HfZrCo2Ni2Zn2 (space group P-4m2) by LDA (remark: doubtful: it includes the strain energy of another functional's geometry) => energy of mixing ΔE_mix (reference states: ZrCoNiZn and HfCoNiZn, both in space group F-43m) 0.374 meV/atom
Hf3ZrCo4Ni4Zn4 (space group P-43m) by MS-B86bl (remark: doubtful: it includes the strain energy of another functional's geometry) => energy of mixing ΔE_mix (reference states: ZrCoNiZn and HfCoNiZn, both in space group F-43m) 0.547 meV/atom